Simulation summary

1. B on Si's site with added H near the interface of Si3N4 on Si(001), 3.8 Å into the Si from interface 1: HSE06 hybrid DFT (remark: one site in one model; not checked against measurements) BE w.r.t. interstitial H at 8.5 Å into Si (BE > 0 if bound, E$_F$ = E$_{VBM}$ of Si) 1.36 eV, binding energy with respect to the hydrogen interstitial 8.5 Å deep in the silicon (positive when bound) for a Fermi level in the middle of the silicon band gap 1.36 eV, binding energy with respect to the hydrogen interstitial 8.5 Å deep in the silicon (positive when bound) for a Fermi level at the silicon conduction band edge 0.82 eV